DFT results

[GGA-PBEsol] pentavanadium octasulfide (C2/m), (110) surface plane: workfunction = 5.07 eV
[r2SCAN+rVV10] CuGa3Se5 (P1): V/N = 23.0 A^3/atom
[HSE] K2Li2CuGaSe4 (Ibam): V/N = 23.8 A^3/atom
[r²SCAN] V2Ag6C (R-3m): ΔE_f = -0.12 eV per atom